With LDA, we obtain for trigonal ordered CuGa0.5Al0.5O2 (P-3m1, #164) (uniaxial strain ε = -0.5% along [11-20]) a volume of 10.1 Å³ per atom.

Calculations on tetragonal Sr3Ru2O5Br2 (I4/mmm, #139) with MACE-MPA-0 (machine-learned potential) yield a volume of 17.7 Å³ per atom.